| formula | symmetry | system | functional | N(E) within ~0.4 eV of EF [states/eV per atom] |
|---|---|---|---|---|
| Ta₂Mo₆Se₁₅Cl | #8 | - | r²SCAN+D3(BJ) | 0.367 |
| intermetallic La₄PtPd₃ | #25 | In_Pd defect (site 2 of 3), with 16.7% indium | DFT-r2SCAN | 0.728 |
| magnesium scandium bromide MgSc₂Br₆ | #12 | V_Sc⁰ defect, 27-atom host supercell | HSE06+D3(BJ) | 0.287 |
| NbSnS₃Se | #156 | - | optB88-vdW | 0.356 |